compound	system	functional	isotropic ¹³C hyperfine coupling a [MHz]	axial ¹³C hyperfine coupling b (A∥ = a + 2b) [MHz]	net spin on the atom (in its Voronoi cell) [electrons]
4H-silicon carbide	Bᵢ defect, 4H polytype, charge +2, spin 1/2, about C3v symmetry, nucleus: C with 4 Si at 1.88 to 1.90 Å, 4.22 Å from the atom with the most spin, mean of 3 alike	DD-PBE0 on HSE06 geometries	24.9	2.47	0.025